Calculated properties

At the TASK level, an O vacancy with 2 neighboring O replaced by 2 N, near the a-HfO2/a-In2O3 interface (at a depth of 5.4 Å in amorphous HfO2 from interface 1) (remark: one site in one model; involves a charge at which two N have bonded as N2 or its anion; the defect moves or rebonds away from this site; includes a wider rearrangement of the stack; an unsure charge correction; the same calculation in HSE06 missed its lab check) shows a (+6/+4) charge transition level above the VBM of amorphous In2O3 of 1.84 eV.